Computed values

r2SCAN meta-GGA predicts that Sr4N2IF (R-3m) has a shortest Sr–N bond length of 2.62 Å, a shortest Sr–F bond length of 2.78 Å and a shortest Sr–I bond length of 3.44 Å.
r2SCAN meta-GGA gives In2Ni3Mg (Cmmm) a 11 component of the elastic stiffness tensor in Voigt notation of 207 GPa, a 12 component of the elastic stiffness tensor in Voigt notation of 48.6 GPa, a 13 component of the elastic stiffness tensor in Voigt notation of 113 GPa, a 22 component of the elastic stiffness tensor in Voigt notation of 199 GPa, a 23 component of the elastic stiffness tensor in Voigt notation of 112 GPa and a 33 component of the elastic stiffness tensor in Voigt notation of 146 GPa.
r2SCAN+rVV10 gives Bi2Ba6P (P21/c) a V_zz at the Bi nucleus of -15.0 ×10²¹ V/m², an asymmetry parameter of the electric field gradient at Bi of 1, a magnitude of the Bi quadrupole coupling constant of 153 MHz, a max. NQR freq. (Bi) of 23.4 MHz, a V_zz at the P nucleus of -1.32 ×10²¹ V/m² and an asymmetry parameter of the electric field gradient at P of 0.34.
r2SCAN+rVV10 gives Bi2Pd (Fm-3m) a modulus of rigidity (G) of 23.2 GPa, an E of 63.9 GPa, a Poisson ratio of 0.38, a ρ_calc of 11.2 g/cm3, a bulk modulus of elasticity of 86.7 GPa and a universal anisotropy index A^U of 0.77. Experiment gives Bi2Pd (froodite, C2/m) a density of 11.5 g/cm³ (synthetic, measured).